First-principles data

Formula & Symmetry & System & Functional & Remark & Result \\
\hline
Au$_6$NiBi & P4/mmm & - & OFR2 & - & electronic density of states near the Fermi level (within about 0.2 eV) 0.389 states/eV per atom \\
SnGeO2 & Pc & -0.5% biaxial strain in the (010) plane & HSE06 & - & computed bandgap energy 2.48 eV \\
MoCo$_4$Pt & F-43m & - & PBEsol & - & polycrystalline P-wave velocity 5.854 km/s; polycrystalline transverse sound velocity 3.191 km/s; Debye temperature from elastic constants 468.4 K \\
CuCNTe & P63mc & - & r2SCAN & - & electron band mass 0.67 m_e \\
C$_4$H$_3$Cl$_2$NS & P2$_1$/c & - & PET-OMAD-S+D3(BJ) (machine-learned potential) & without LO-TO splitting & highest optical phonon frequency at Γ 3129 cm-1 \\
EuPd$_2$Si$_2$ & P4/nmm & - & PBEsol & - & average volume per atom 17.4 A^3/atom \\
C23H12F3NO6Se4 & P-1 & - & optB88-vdW & doubtful: it includes the strain energy of another functional's geometry & formation energy per atom -0.30 eV atom⁻¹ \\
V$_2$Mn$_3$Co & R-3m & - & r2SCAN & - & reflectance (589 nm) 64.75 %; real part of the complex refractive index at 589 nm 3.846; k (589 nm) 4.490; real part of the complex refractive index at 193 nm 0.870; k (193 nm) 2.398 \\
GeBi$_2$Se$_4$ & R-3m & under biaxial strain of +1.6% in the (0001) plane, other dimensions fixed & OFR2 & - & electronic density of states near the Fermi level (within about 0.2 eV) 0.474 states/eV per atom \\
L12 triiron aluminide & - & - & LDA & - & average volume per atom 11.2 A^3/atom \\
InB$_4$N$_2$As$_3$ & R3m & - & LDA & - & electronic density of states near the Fermi level (within about 0.2 eV) 0.111 states/eV per atom \\
Rh$_3$NiAl$_6$ & Amm2 & under 4 GPa & HSE06 & - & electronic density of states near the Fermi level (within about 0.2 eV) 0.343 states/eV per atom \\
TaCo$_3$Si$_5$ & Imm2 & - & r2SCAN & - & average volume per atom 13.4 A^3/atom \\
Lu$_4$CGa$_2$ & I4/mmm & - & mBEEF & - & average volume per atom 21.6 A^3/atom \\
Co$_5$Ir & P4/mmm & - & r2SCAN & - & average volume per atom 11.6 A^3/atom \\
TiAg$_2$Al$_4$ & R-3m & - & vdW-DF-C09 & - & electronic density of states near the Fermi level (within about 0.2 eV) 0.391 states/eV per atom \\